r²SCAN ΔSCF run on amorphous oxide with a metal composition of In:Ga:Zn = 1:3:6, Zn atom (neighbours O at 1.94, 1.98 and 1.98 Å; H at 1.62 Å; nearest metal Zn at 2.78 Å; 1.62 Å from the defect) at an O vacancy holding one H (charge -1; as H on metal; the missing O was bonded to 1 Ga and 3 Zn; nearest metals Zn at 1.7 Å, Ga at 1.8 Å, Zn at 2.1 Å, Zn at 2.1 Å and Ga at 3.4 Å) (remark: not checked against measurements; a learned potential made the glass; it may ionize in a larger cell; metals trap two of the electrons, and in HSE06 such forms are almost never as stable as charge +1; without the cell's charged background, about 0.2 eV higher per unit of positive charge) finished: core-electron binding energy shift ΔCEBE of Zn 2p from the Zn mean in the defect-free film = -0.22 eV
LAK ΔSCF on r²SCAN geometries run on amorphous Ga-Zn oxide (Ga:Zn = 1:1), Zn atom (with a share of the trapped electrons; neighbours O at 1.93 and 2.16 Å; nearest metal Zn at 2.41 Å; 1.53 Å from the defect) at an O vacancy with one H 2.2 Å away (charge -1; as H on metal; the missing O was bonded to 1 Ga and 3 Zn; the metals nearest to the vacant site are Zn at 1.5 Å, Zn at 1.9 Å, Zn at 2.1 Å, Ga at 2.3 Å and Ga at 3.4 Å) (remark: not checked against measurements; a learned potential made the glass; the structure isn't a minimum in HSE06; metals trap two of the electrons; without the cell's charged background, about 0.2 eV higher per unit of positive charge) finished: core-electron binding energy shift ΔCEBE of Zn 2p from the Zn mean in the defect-free film = 0.02 eV
HSE06 ΔSCF on r²SCAN geometries run on a-In-Zn-O (cation ratio In:Zn = 1:5), Zn atom (with a share of the trapped electrons; neighbours O at 1.95 and 1.95 Å; nearest metal In at 2.60 Å; 4.07 Å from the defect) at interstitial H (charge -1; as a hydroxyl; nearest metals Zn at 2.5 Å, Zn at 2.5 Å, Zn at 2.6 Å, Zn at 2.7 Å and In at 2.9 Å) (remark: not checked against measurements; a learned potential made the glass; it may ionize in a larger cell; metals trap two of the electrons, and in HSE06 such forms are almost never as stable as charge +1; includes a lasting rearrangement of the glass; without the cell's charged background, about 0.2 eV higher per unit of positive charge) finished: core-electron binding energy shift ΔCEBE of Zn 2p from the Zn mean in the defect-free film = 0.05 eV
LAK ΔSCF on r²SCAN geometries run on amorphous Ga-Zn oxide (Ga:Zn = 1:5), metal with a share of the trapped electrons at an O vacancy (charge 0) (remark: not checked against measurements; a learned potential made the glass; some sites include a lasting rearrangement of the glass) finished: Zn 2p ⟨ΔE_b⟩ over 34 Zn sites (zero at the mean Zn binding energy of the film without defects) = 0.08 eV, minimum Zn 2p core-level binding-energy shift over 34 Zn sites (relative to the Zn mean in the defect-free film) = -0.67 eV, highest Zn 2p core-level shift among 34 Zn sites, relative to the mean Zn 2p binding energy of the defect-free film = 0.77 eV, 1σ of the Zn 2p CLS (N = 34 sites with Zn as that atom) = 0.40 eV, average Zn 2p chemical shift for zinc bonded to 2 O (6 sites, relative to the mean zinc binding energy in the defect-free film) = 0.53 eV, average Zn 2p chemical shift for zinc bonded to 3 O (28 sites, relative to the mean zinc binding energy in the defect-free film) = -0.02 eV
LAK ΔSCF on r²SCAN geometries run on amorphous oxide with a metal composition of In:Ga:Zn = 2:1:2, Zn atom (neighbours O at 1.93, 1.96 and 2.05 Å; H at 1.64 Å; nearest metal In at 2.91 Å; 1.64 Å from the defect) at an O vacancy holding two H (charge 0; as two H on metals; the missing O was bonded to 3 In and 1 Zn; nearest metals In at 2.0 Å, Zn at 2.1 Å, In at 2.2 Å, In at 2.3 Å and Zn at 3.6 Å) (remark: not checked against measurements; a learned potential made the glass) finished: core-electron binding energy shift ΔCEBE of Zn 2p from the Zn mean in the defect-free film = 0.28 eV
HSE06 ΔSCF on r²SCAN geometries run on amorphous oxide with a metal composition of In:Ga:Zn = 5:1:6, Zn atom (with a share of the trapped electrons; neighbours O at 1.96, 2.04 and 2.07 Å; nearest metal Zn at 2.36 Å; 3.18 Å from the defect) at interstitial H (charge -1; as a hydroxyl; nearest metals Zn at 2.3 Å, In at 2.5 Å, Ga at 2.8 Å, In at 3.0 Å and Zn at 3.2 Å) (remark: not checked against measurements; a learned potential made the glass; it may ionize in a larger cell; metals trap two of the electrons, and in HSE06 such forms are almost never as stable as charge +1; includes a lasting rearrangement of the glass; without the cell's charged background, about 0.2 eV higher per unit of positive charge) finished: core-electron binding energy shift ΔCEBE of Zn 2p from the Zn mean in the defect-free film = -0.22 eV
r²SCAN ΔSCF run on amorphous oxide with a metal composition of In:Ga:Zn = 3:1:1, Zn atom (neighbours O at 1.89, 1.94, 1.96 and 2.06 Å; nearest metal In at 2.97 Å; 2.29 Å from the defect) at interstitial H (charge +1; as a hydroxyl; nearest metals Zn at 2.3 Å, Zn at 2.5 Å, In at 2.6 Å, In at 2.8 Å and In at 2.8 Å) (remark: not checked against measurements; a learned potential made the glass; includes a lasting rearrangement of the glass; without the cell's charged background, about 0.2 eV higher per unit of positive charge) finished: core-electron binding energy shift ΔCEBE of Zn 2p from the Zn mean in the defect-free film = 0.24 eV
HSE06 ΔSCF on r²SCAN geometries run on amorphous In-Zn oxide (In:Zn = 2:1), Zn atom (neighbours O at 1.97, 1.97, 1.99 and 2.04 Å; nearest metal In at 2.93 Å), defect-free, quenched sample 8 (remark: not checked against measurements; a learned potential made the glass) finished: core-electron binding energy shift ΔCEBE of Zn 2p from the Zn mean in the defect-free film = 0.28 eV
r²SCAN ΔSCF run on a-In-Zn-O (cation ratio In:Zn = 1:3), Zn atom (with a share of the trapped electrons; neighbours O at 1.93 and 1.97 Å; nearest metal Zn at 2.37 Å; 1.53 Å from the defect) at an O vacancy with one H 3.2 Å away (charge -1; as H on metal; the missing O was bonded to 4 Zn; the metals nearest to the vacant site are Zn at 1.5 Å, Zn at 1.6 Å, Zn at 2.0 Å, Zn at 2.7 Å and Zn at 3.2 Å) (remark: not checked against measurements; a learned potential made the glass; it may ionize in a larger cell; metals trap two of the electrons, and in HSE06 such forms are almost never as stable as charge +1; without the cell's charged background, about 0.2 eV higher per unit of positive charge) finished: core-electron binding energy shift ΔCEBE of Zn 2p from the Zn mean in the defect-free film = 0.20 eV